Task: estimate the r²SCAN result for FeCo (space group P-3m1).
Answer: average net Bader charge per Fe atom 0.19 e and average net Bader charge per Co atom -0.19 e

Q: What does r²SCAN give for LaAcN2 (space group R-3m)?
A: The nearest-neighbour bond length d(La–N) is 2.68 Å and the nearest-neighbour bond length d(Ac–N) is 2.74 Å.

Task: estimate the r²SCAN result for Y5Sn3P (space group P6_3/mcm).
Answer: number of electrons in occupied 4d states per Y atom 2.0, mean energy of the filled yttrium 4d states measured from the Fermi level -2.13 eV, number of electrons in occupied 5s states per Sn atom 1.4, mean energy of the filled tin 5s states measured from the Fermi level -7.27 eV, number of electrons in occupied 5p states per Sn atom 3.2 and mean energy of the filled tin 5p states measured from the Fermi level -1.88 eV

Task: estimate the r²SCAN result for ScCuGa (space group P63/mmc).
Answer: average net Bader charge per Sc atom 1.56 e, average net Bader charge per Cu atom -0.84 e and average net Bader charge per Ga atom -0.72 e

Q: What does r²SCAN give for Sc3AuGa5 (space group P-62m)?
A: The principal EFG component Vzz at the Sc site is -2.26 ×10²¹ V/m², the EFG asymmetry (Sc) is 0.13, the Sc NQCC (absolute value) is 12.0 MHz and the highest zero-field quadrupole resonance frequency of the Sc nuclei is 2.57 MHz.

Task: estimate the r²SCAN result for Ba3CaGe2 (space group Ibam).
Answer: hole effective mass along the c axis 0.33 m_0, hole mass along the a-axis 0.38 m_0 and b-axis hole mass mh,b 1.4 m_0

Q: What does HSE06 give for AgC3O2N4H3 (space group P-1)?
A: The calculated minimum direct energy gap is 4.77 eV and the calculated fundamental gap including spin–orbit effects is 4.66 eV.

Q: What does r²SCAN give for Ni3AgZn4 (space group R-3m)?
A: The ε′(633 nm) is -6.2 and the imaginary dielectric function ε2(633 nm) is 10.

Q: What does r²SCAN give for Ti2Rh3Al (space group P-3m1)?
A: The ε′(633 nm) is 6.5 and the imaginary dielectric function ε2(633 nm) is 17.

Task: estimate the r2SCAN+rVV10 result for CsHoHgTe3 (space group Cmcm) (remark: 4f levels left out).
Answer: E above hull 0.0 meV atom⁻¹, D_calc 6.72 g/cm3 and formation energy with SOC -1.175 eV atom⁻¹

Task: estimate the HSE06 result for W2MoTe2S4 (space group P3m1).
Answer: calculated energy gap 0.15 eV

Task: estimate the r²SCAN result for Sr2Ag2IrO6 (space group C2/m).
Answer: average net Bader charge per Ag atom 0.55 e, average net Bader charge per Sr atom 1.63 e, average net Bader charge per Ir atom 2.23 e and average net Bader charge per O atom -1.10 e